DFT results

Calculations on an isolated Cr atom adsorbed at the B-type ledge of Ir(111) (triangular microfacet geometry) with r²SCAN+rVV10 (remark: this method missed its lab check on barriers; the search for paths was incomplete; a saddle lies slightly off the traced path) yield an upper-terrace surface diffusion activation energy, hop mechanism of 0.163 eV, a ledge diffusion barrier, hopping at the foot of the step of 0.406 eV, a step-descent barrier by hopping, from the upper step edge of 0.424 eV, an Ehrlich-Schwoebel (ES) barrier, hopping mechanism, as descent saddle minus terrace saddle of 0.298 eV, a step-down diffusion barrier via atomic exchange, relative to the upper-edge site of 0.938 eV and a Schwoebel barrier for exchange at the step edge (descent saddle less terrace saddle) of 0.812 eV. Calculations on an isolated Ag atom adsorbed at the B-type ledge of Hf(0001) (triangular microfacet geometry) with RPBE (remark: the same calculation in r2SCAN+rVV10 missed its lab check on barriers) yield an upper-terrace surface diffusion activation energy, hop mechanism of 0.096 eV, a ledge diffusion barrier, hopping at the foot of the step of 0.315 eV, a step-down diffusion barrier via atomic exchange, relative to the upper-edge site of 0.909 eV and a Schwoebel barrier for exchange at the step edge (descent saddle less terrace saddle) of 0.870 eV. With PBEsol, we obtain for a single Cu adatom at a B step (with a triangular microfacet) of Ag(111) (remark: the same calculation in r2SCAN+rVV10 missed its lab check on barriers) an upper-terrace surface diffusion activation energy, hop mechanism of 0.088 eV, a ledge diffusion barrier, hopping at the foot of the step of 0.324 eV, a step-descent barrier by hopping, from the upper step edge of 0.444 eV, an Ehrlich-Schwoebel (ES) barrier, hopping mechanism, as descent saddle minus terrace saddle of 0.355 eV, a step-down diffusion barrier via atomic exchange, relative to the upper-edge site of 0.164 eV and a Schwoebel barrier for exchange at the step edge (descent saddle less terrace saddle) of 0.075 eV. Calculations on a single Co adatom at a close-packed step of fcc Co(100) with r²SCAN+rVV10 (remark: this method missed its lab check on barriers) yield an upper-terrace surface diffusion activation energy, hop mechanism of 0.634 eV, a ledge diffusion barrier, hopping at the foot of the step of 0.347 eV, a step-descent barrier by hopping, from the upper step edge of 0.904 eV, an Ehrlich-Schwoebel (ES) barrier, hopping mechanism, as descent saddle minus terrace saddle of 0.289 eV, a step-down diffusion barrier via atomic exchange, relative to the upper-edge site of 0.737 eV and a Schwoebel barrier for exchange at the step edge (descent saddle less terrace saddle) of 0.123 eV.